Calculated properties

Within r²SCAN+rVV10, a 2-atom Ru cluster on β-Si3N4(10-10) with 4.5 NH2 and 4.5 NH per nm² (lowest heaped or upright form) (remark: may include a change of the surface itself) is found to have a min. d(Ru–Ru), intracluster of 2.16 Å, a shortest bond length to surface N of 2.15 Å, a Σq_Bader over the cluster atoms of -0.11 e, a total Hirshfeld spin moment of the cluster of 3.9 Bohr magnetons and an energy to detach the cluster from the support with its shape held frozen (positive if bound) of 2.36 eV.